protonolysis reaction IrCl(CO)$_3$(g) + N$_2$H$_4$(g) → Ir(NH$_2$NH)(CO)$_3$(g) + HCl(g)
functional: PW6B95-D3(BJ)//ωB97X-D3(BJ)
remark: the same calculation in ωB97M-V missed its lab check on transition metals' reaction enthalpies
ΔH$_r$(T = 298 K): 83.0 kJ/mol

gas-phase reaction TiI4 + H2 → TiHI3 + HI
functional: PBE0-D3(BJ)
remark: not checked against measurements; the saddle lies below the separated products
enthalpy of activation at 298 K (one step, relative to separated reactants): 155.8 kJ/mol
ΔS‡ (298 K, 1 bar), one step, relative to separated reactants: -97 J/(mol K)

gaseous Hf(OH)4
functional: PBE0-D3(BJ)
R(Hf-O), central atom-ligand: 1.926 Å
intrinsic atomic orbital partial charge on the central hafnium: 1.66 e
atoms-in-molecules (AIM) charge of the central Hf atom: 2.73 e

amorphous In-Ga-Zn oxide (In:Ga:Zn = 3:1:2), O atom (neighbours Zn at 1.96 Å (which has 4 O), In at 2.07 Å (5 O), In at 2.34 Å (6 O)), defect-free, quenched sample 3, 1 eV broadening, energy scale calibrated to ZnO's measured peak
functional: LAK with a full core hole on r2SCAN geometries
remark: not checked against measurements; a learned potential made the glass
O K-edge XAS peak cross-section (1st of 3 peaks): 0.81 Mb
oxygen K-edge photoabsorption cross section at peak 2 of 3: 0.89 Mb
O K-edge absorption cross section at the 3rd of 3 peaks: 0.39 Mb

the gas-phase ion-pair formation e⁻ + TeCl(NH2) → TeCl⁺ + NH2⁻ + e⁻
functional: B2GP-PLYP-D3(BJ)//ωB97X-D3(BJ)
remark: not checked against measurements
minimum energy thermochemically required for the reaction at 0 K: 10.48 eV

the Σ3 (11-1)/(-1-15)[1-10] asymmetric tilt grain boundary in bcc Ta
functional: LAK + Landauer transport
remark: the same calculation in r2SCAN missed its lab check
ASR (area-specific resistance): 0.502 fΩ m²
mean electron reflection probability for incidence from the (11$\bar{1}$) grain: 44.5 %
mean electron reflection probability for incidence from the ($\bar{1}$$\bar{1}$5) grain: 46.2 %
Landauer conductance per unit area: 0.9040 ×10¹⁵ S/m²

bare Ru(0001) slab, reaction HfCp(NMe2)3 → C11H22HfN3* + H* (by C-H scission; HfCp(NMe2)3 = (cyclopentadienyl)tris(dimethylamido)hafnium) at a full inhibitor layer of isopropanol (bound by iPrOH → C3H7O* + ½ H2; 3.8 per nm²), supercell area 1.57 nm², p$_{gas}$ = 10 Pa
functional: transition-state theory on optB88-vdW//r2SCAN+rVV10
remark: not checked against measurements; assumes that the H is carried off; the inhibitors move aside, over an unknown barrier; with estimated vibrations
log10 of the net turnover frequency in s⁻¹ at 150 °C, neglecting competing reactions: -13.2
log10 of the net turnover frequency in s⁻¹ at 250 °C, neglecting competing reactions: -12.0
log10 of the net turnover frequency in s⁻¹ at 350 °C, neglecting competing reactions: -11.1

gas-phase reaction Ge(allyl)Me3 → GeMe3 + allyl
functional: PBE0-D3(BJ)
remark: not checked against measurements
enthalpy of bond dissociation at 298 K: 260.0 kJ/mol
ΔS(298 K, 1 bar) for the reaction: 166 J/(mol K)

β-silicon nitride (P6$_3$/m), Mn dopant on a Si site (Mn$_{Si}$), μ$_{tot}$(q = +1) = 2 μB, μ$_{tot}$(q = 0) = 3 μB
functional: DD-r2SCAN
ΔQ (+1/0): 1.12 amu^½ Å
maximum atomic displacement between charge states +1 and 0: 0.11 Å

molybdenum mononitride (Pnma), hydrogen trapped by the nitrogen vacancy, H in 6-fold Mo coordination
functional: r²SCAN
d$_{min}$(H-Mo): 2.16 Å
d(H–V_N) with the vacancy at the nearest ideal N site: 0.03 Å

gaseous tetraisopropoxohafnium (Hf(OiPr)4), Hf atom (bonded to 4 O), isolated molecule
functional: RPBE ΔSCF on r2SCAN+rVV10 geometries
remark: its lab check passed, but lacked some of these elements; less sure for a transition metal in a compound
hafnium 4f7/2 core-electron binding energy shift (ΔCEBE) from Hf bonded to 4 Cl in gaseous HfCl$_4$: -3.00 eV

dissociative electron attachment to gas-phase MoF$_5$(NCO) producing MoF$_5$⁻ and NCO
functional: B2GP-PLYP-D3(BJ)//ωB97X-D3(BJ)
remark: not checked against measurements
minimum energy thermochemically required for the reaction at 0 K: -0.53 eV

SiO$_2$ on (110)-oriented Si, O vacancy (charge 0; 0.6 Å into the amorphous SiO2 from the interface; nearest its centre are Si at 1.2 Å, Si at 1.3 Å and O at 2.3 Å) in a stack
functional: PBEsol on HSE06 geometries
remark: atoms' shifts narrowly missed their lab check; one small model of the interface
defect-induced initial-state Si 2p binding-energy shift for one atom 3.1 Å from the defect center (higher-valued of 2 site types at that distance): 0.26 eV
initial-state contribution to the defect-induced Si 2p binding-energy shift of an atom 3.2 Å from the defect's center: 0.10 eV
change in Si 2p binding energy on introducing the defect (initial-state model, single atom, lower in value of 2 kinds of site 3.3 Å from the defect centre): 0.02 eV
defect-induced initial-state Si 2p binding-energy shift for one atom 3.3 Å from the defect center (higher-valued of 2 site types at that distance): 0.16 eV
initial-state contribution to the defect-induced O 1s binding-energy shift of an atom 3.4 Å from the defect's center: -0.04 eV
initial-state contribution to the defect-induced O 1s binding-energy shift of an atom 3.5 Å from the defect's center: 0.04 eV

L12 Pt3In (Pm-3m), r2SCAN structure
functional: LAK
Fermi velocity averaged over the Fermi surface: 5.03 ×10⁵ m/s

the gas-phase dissociative ionization e⁻ + Nb(OH)4 → Nb(OH)3 + OH⁺ + 2 e⁻
functional: PBE0-D3(BJ)//ωB97X-D3(BJ)
remark: not checked against measurements; a ground state's spin is unsure
minimum energy thermochemically required for the reaction at 0 K: 17.53 eV

a free-standing (112) film of 10 cation layers cut from tetragonal (P42/nmc) Hf0.5Zr0.5O2, indexed on a 3.6 × 3.6 × 5.2 Å cell, Hf and Zr in alternate planes, bare
functional: one-shot HSE06 on r2SCAN+rVV10 orbitals and geometries
remark: this method missed its lab check; it may have no barrier to the lower form; only metastable; the k-mesh can miss a band edge
ionization energy from the bulk VBM averaged over both surfaces: 7.92 eV

amorphous In$_2$O$_3$ (a-In$_2$O$_3$), O atom (bonded to 4 In at 2.13 to 2.29 Å), no defects, quench #4
functional: HSE06 on r2SCAN geometries
remark: such values missed their lab check; a learned potential made the glass
¹⁷O quadrupole coupling constant (C_Q): -2.34 MHz

gas-phase dissociation AlMe(CF3)⁺ (rearranged) → Al(CF3)⁺ + CH3
functional: ωB97M-V//ωB97X-D3(BJ)
remark: not checked against measurements
energy change on dissociation at 0 K: 4.62 eV

non-crystalline SiO$_2$ with 4.1 surface OH groups per square nanometer, reaction O-H* + MoO2Cl2 → O-MoO2Cl* + HCl at a full inhibitor layer of pyridine (bound by pyridine → pyridine*; 2.1 per nm²), less one molecule per cell,, 1.45 nm² supercell
functional: ωB97M-V//r2SCAN+rVV10
remark: not checked against measurements; one patch of a glass that a learned potential made; the slab has a lower form
transition-state energy referenced to the reactants at infinite separation: -0.15 eV
barrier height measured from the adsorbed state: 0.95 eV
E(adsorbed products) − E(separated reactants): -0.37 eV
ΔE, separated reactants → separated products: -0.06 eV

gas-phase dissociation GaCl(NEt2) → Ga(NEt2) + Cl
functional: r2SCAN-D4//ωB97X-D3(BJ)
remark: not checked against measurements
bond dissociation energy at 0 K: 2.67 eV

Si–Si bond scission by aqueous OH⁻ in SiH$_2$(OH)-Si(GeH$_3$)$_3$ (SiGe cluster model), microsolvated by 3 extra waters, 1 mol/L etchant, associative route
functional: ωB97M-V/SMD//B3LYP-D4
remark: this method missed its lab check; the change with temperature is unreliable
maximum Gibbs energy rise from the reactants or any minimum to a later transition state at 80 °C: 52.1 kJ/mol
log10 of the Eyring rate constant per bond (s⁻¹) at 80 °C and 1 M etchant: 5.2

MoO$_2$H → MoO$_2$ + H (gas phase)
functional: ωB97M-V//ωB97X-D3(BJ)
remark: not checked against measurements
bond dissociation energy at 0 K: 3.03 eV

monoclinic gallia, F-C pair (F$_{O}$–C$_{O}$), charge 0, spin 1/2, on the O site with 3 Ga at a mean 1.91 Å and the O site with 3 Ga at a mean 1.87 Å, about C1 symmetry, nucleus: C with 3 Ga at 1.87 to 1.89 Å, part of the defect and with the most spin
functional: r2SCAN on HSE06 geometries
remark: this charge is never the stable one; in a test radical the isotropic part was over 25% off the all-electron value
isotropic ¹³C hyperfine coupling constant: 153 MHz
dipolar ¹³C hyperfine coupling constant T (A∥ = a$_{iso}$ + 2T): 72.1 MHz

amorphous InGaZnO$_4$ (a-InGaZnO$_4$), In atom (bonded to 4 O; 3.73 Å from the defect) at an O vacancy (charge 0; the missing O was bonded to 2 In and 1 Ga; nearest metals Ga at 1.7 Å, In at 1.9 Å, In at 2.7 Å, In at 3.5 Å and In at 3.6 Å)
functional: HSE06 on r2SCAN geometries
remark: such values missed their lab check, which had only other elements; a learned potential made the glass
QCC C_Q for In-115: -184 MHz